At the DFT-r2SCAN level, the (133) surface of TiTaSi [Fddd] shows a surface energy of 2.51 J/m2.